Calculated properties

amorphous Ga-Zn oxide (Ga:Zn = 1:1), O atom (bonded to 1 Ga and 2 Zn; to 1 Ga and 3 Zn without the defect; 2.84 Å from the defect) at an O vacancy holding two H (charge +2; as one H on metal and a hydroxyl; the missing O was bonded to 2 Ga and 1 Zn; nearest metals Ga at 1.8 Å, Zn at 2.2 Å, Ga at 2.9 Å, Zn at 3.1 Å and Ga at 3.2 Å) / HSE06 on r2SCAN geometries (remark: such values missed their lab check; a learned potential made the glass) / ¹⁷O quadrupolar coupling constant C_Q: 5.16 MHz
amorphous Ga-Zn oxide (Ga:Zn = 2:1), O atom (bonded to 2 Ga and 1 Zn; to 2 Ga without the defect; 3.46 Å from the defect) at an O vacancy holding one H (charge -1; as H on metal; the missing O was bonded to 2 Ga and 1 Zn; nearest metals Ga at 1.8 Å, Ga at 1.9 Å, Ga at 3.1 Å, Ga at 3.1 Å and Zn at 3.3 Å) / r²SCAN (remark: such values missed their lab check; a learned potential made the glass; metals trap two of the electrons) / ¹⁷O quadrupolar coupling constant C_Q: 5.76 MHz / EFG tensor asymmetry: 0.15
a-In–Ga–Zn–O with cation ratio In:Ga:Zn = 1:3:2, O atom (bonded to 2 Ga and 1 Zn; 3.10 Å from the defect) at interstitial H (charge -1; as a hydroxyl; nearest metals Zn at 2.6 Å, Zn at 2.7 Å, Ga at 2.7 Å, In at 2.8 Å and Ga at 2.9 Å) / r²SCAN (remark: such values missed their lab check; a learned potential made the glass; metals trap two of the electrons, and in HSE06 such forms are almost never as stable as charge +1; the sign means little, as η is near 1) / ¹⁷O quadrupolar coupling constant C_Q: 5.40 MHz / EFG tensor asymmetry: 0.91
amorphous In-Ga oxide (In:Ga = 1:2), O atom (bonded to 1 In and 2 Ga; 3.01 Å from the defect) at an O vacancy (charge 0; the missing O was bonded to 1 In and 2 Ga; nearest metals In at 1.7 Å, Ga at 1.8 Å, Ga at 2.8 Å, Ga at 3.1 Å and In at 3.3 Å) / r²SCAN (remark: such values missed their lab check; a learned potential made the glass; includes a lasting rearrangement of the glass) / ¹⁷O quadrupolar coupling constant C_Q: 5.74 MHz / EFG tensor asymmetry: 0.68
a-In–Ga–Zn–O with cation ratio In:Ga:Zn = 1:4:1, O atom (bonded to 2 Ga and 1 Zn; 2.85 Å from the defect) at interstitial H (charge +1; as a hydroxyl; nearest metals Ga at 2.4 Å, Ga at 2.4 Å, Ga at 2.8 Å, Zn at 2.9 Å and Ga at 3.0 Å) / HSE06 on r2SCAN geometries (remark: such values missed their lab check; a learned potential made the glass) / ¹⁷O quadrupolar coupling constant C_Q: 5.07 MHz
a-Ga-Zn-O (cation ratio Ga:Zn = 1:2), O atom (bonded to 2 Ga and 1 Zn; 2.83 Å from the defect) at an O vacancy holding one H (charge -1; as H on metal; the missing O was bonded to 1 Ga and 3 Zn; nearest metals Zn at 1.8 Å, Zn at 1.9 Å, Zn at 1.9 Å, Ga at 2.3 Å and Zn at 3.2 Å) / r²SCAN (remark: such values missed their lab check; a learned potential made the glass; metals trap two of the electrons, and in HSE06 such forms are almost never as stable as charge +1) / ¹⁷O quadrupolar coupling constant C_Q: 4.94 MHz / EFG tensor asymmetry: 0.42
amorphous In-Zn oxide (In:Zn = 2:1), O atom (bonded to 4 In; 3.91 Å from the defect) at an O vacancy (charge 0; the missing O was bonded to 1 In and 2 Zn; nearest metals Zn at 1.7 Å, In at 1.8 Å, Zn at 2.4 Å, In at 3.5 Å and In at 3.5 Å) / r²SCAN (remark: such values missed their lab check; a learned potential made the glass; includes a lasting rearrangement of the glass; the sign means little, as η is near 1) / ¹⁷O quadrupolar coupling constant C_Q: 2.41 MHz / EFG tensor asymmetry: 0.99
a-In-Ga-O (cation ratio In:Ga = 1:5), O atom (bonded to 3 Ga; 3.23 Å from the defect) at an O vacancy (charge +2; the missing O was bonded to 1 In and 2 Ga; nearest metals Ga at 2.2 Å, In at 2.3 Å, Ga at 2.7 Å, Ga at 2.9 Å and Ga at 3.3 Å) / r²SCAN (remark: such values missed their lab check; a learned potential made the glass) / ¹⁷O quadrupolar coupling constant C_Q: 4.10 MHz / EFG tensor asymmetry: 0.32
a-In–Ga–Zn–O with cation ratio In:Ga:Zn = 1:2:1, O atom (bonded to 2 Ga and 2 Zn; 2.74 Å from the defect) at an O vacancy holding one H (charge +1; as H on metal; the missing O was bonded to 2 Ga and 1 Zn; nearest metals Ga at 1.6 Å, Zn at 2.6 Å, Ga at 2.7 Å, Ga at 2.9 Å and Ga at 3.1 Å) / r²SCAN (remark: such values missed their lab check; a learned potential made the glass) / ¹⁷O quadrupolar coupling constant C_Q: 1.60 MHz / EFG tensor asymmetry: 0.81
amorphous In-Ga-Zn oxide (In:Ga:Zn = 3:2:1), O atom (bonded to 1 In, 2 Ga and 1 Zn at 1.85 to 2.52 Å), defect-free, quenched sample 3 / HSE06 on r2SCAN geometries (remark: such values missed their lab check; a learned potential made the glass) / ¹⁷O quadrupolar coupling constant C_Q: 3.91 MHz
amorphous In-Zn oxide (In:Zn = 1:1), O atom (bonded to 1 In and 3 Zn; 3.15 Å from the defect) at interstitial H (charge +1; as a hydroxyl; nearest metals Zn at 2.5 Å, Zn at 2.5 Å, Zn at 2.5 Å, In at 2.7 Å and In at 2.8 Å) / LAK on r2SCAN geometries (remark: such values missed their lab check; a learned potential made the glass; includes a lasting rearrangement of the glass) / ¹⁷O quadrupolar coupling constant C_Q: -2.13 MHz
a-In–Ga–Zn–O with cation ratio In:Ga:Zn = 2:3:1, O atom (bonded to 1 In, 1 Ga and 1 Zn; 3.25 Å from the defect) at an O vacancy with one H 2.6 Å away (charge -1; as H on metal; the missing O was bonded to 3 In; the metals nearest to the vacant site are In at 1.5 Å, In at 2.0 Å, In at 2.3 Å, Ga at 3.1 Å and Zn at 3.2 Å) / LAK on r2SCAN geometries (remark: such values missed their lab check; a learned potential made the glass; metals trap two of the electrons, and in HSE06 such forms are almost never as stable as charge +1) / ¹⁷O quadrupolar coupling constant C_Q: 5.28 MHz
a-Ga-Zn-O (cation ratio Ga:Zn = 1:5), O atom (bonded to 1 Ga and 3 Zn; 3.05 Å from the defect) at an O vacancy (charge +2; the missing O was bonded to 1 Ga and 2 Zn; nearest metals Zn at 2.0 Å, Zn at 2.7 Å, Ga at 2.7 Å, Zn at 2.8 Å and Zn at 3.0 Å) / HSE06 on r2SCAN geometries (remark: such values missed their lab check; a learned potential made the glass; includes a lasting rearrangement of the glass) / ¹⁷O quadrupolar coupling constant C_Q: 1.99 MHz
a-In-Ga-O (cation ratio In:Ga = 2:1), O atom (bonded to 2 In and 1 Ga; 3.27 Å from the defect) at interstitial H (charge -1; as a hydroxyl; nearest metals In at 2.5 Å, Ga at 2.7 Å, In at 2.8 Å, In at 2.8 Å and Ga at 2.9 Å) / HSE06 on r2SCAN geometries (remark: such values missed their lab check; a learned potential made the glass; it may ionize in a larger cell; metals trap two of the electrons, and in HSE06 such forms are almost never as stable as charge +1; includes a lasting rearrangement of the glass) / ¹⁷O quadrupolar coupling constant C_Q: 4.26 MHz
a-Ga-Zn-O (cation ratio Ga:Zn = 5:1), O atom (bonded to 3 Ga; 3.33 Å from the defect) at interstitial H (charge -1; as a hydroxyl; nearest metals Ga at 2.4 Å, Ga at 2.5 Å, Ga at 2.5 Å, Ga at 2.6 Å and Zn at 2.6 Å) / r²SCAN (remark: such values missed their lab check; a learned potential made the glass; metals trap two of the electrons; includes a lasting rearrangement of the glass) / ¹⁷O quadrupolar coupling constant C_Q: 5.15 MHz / EFG tensor asymmetry: 0.62
a-In–Ga–Zn–O with cation ratio In:Ga:Zn = 2:1:3, O atom (bonded to 1 In, 1 Ga and 2 Zn; 3.38 Å from the defect) at interstitial H (charge +1; as a hydroxyl; nearest metals In at 2.4 Å, Zn at 2.4 Å, Zn at 2.5 Å, Zn at 2.6 Å and Zn at 2.7 Å) / HSE06 on r2SCAN geometries (remark: such values missed their lab check; a learned potential made the glass) / ¹⁷O quadrupolar coupling constant C_Q: -2.35 MHz
amorphous InGaZnO4 (cooled at 3 K/ps), O atom (bonded to 1 In and 2 Ga; 2.89 Å from the defect) at an O vacancy with one H 3.7 Å away (charge -1; as H on metal; the missing O was bonded to 1 In, 1 Ga and 2 Zn; the metals nearest to the vacant site are Ga at 1.2 Å, Ga at 1.7 Å, Ga at 2.8 Å, Zn at 3.0 Å and In at 3.3 Å) / LAK on r2SCAN geometries (remark: such values missed their lab check; a learned potential made the glass; it may ionize in a larger cell; metals trap two of the electrons, and in HSE06 such forms are almost never as stable as charge +1) / ¹⁷O quadrupolar coupling constant C_Q: 5.38 MHz
amorphous Ga2O3, O atom (bonded to 3 Ga at 1.90 to 1.93 Å), defect-free, quenched sample 6 / r²SCAN (remark: such values missed their lab check; a learned potential made the glass) / ¹⁷O quadrupolar coupling constant C_Q: 4.78 MHz / EFG tensor asymmetry: 0.59
amorphous In-Zn oxide (In:Zn = 5:1), O atom (bonded to 3 In; 3.92 Å from the defect) at interstitial H (charge -1; as H on metal; nearest metals In at 1.8 Å, In at 2.2 Å, In at 2.8 Å, In at 3.0 Å and In at 3.3 Å) / LAK on r2SCAN geometries (remark: such values missed their lab check; a learned potential made the glass; the structure isn't a minimum in HSE06; usually not the lowest form at this charge) / ¹⁷O quadrupolar coupling constant C_Q: 2.57 MHz
a-In–Ga–Zn–O with cation ratio In:Ga:Zn = 1:1:2, O atom (bonded to 2 In, 1 Ga and 1 Zn; 3.89 Å from the defect) at an O vacancy (charge 0; the missing O was bonded to 1 In and 2 Zn; nearest metals Zn at 1.9 Å, Zn at 2.0 Å, Ga at 2.7 Å, In at 2.7 Å and Zn at 3.5 Å) / LAK on r2SCAN geometries (remark: such values missed their lab check; a learned potential made the glass) / ¹⁷O quadrupolar coupling constant C_Q: -1.85 MHz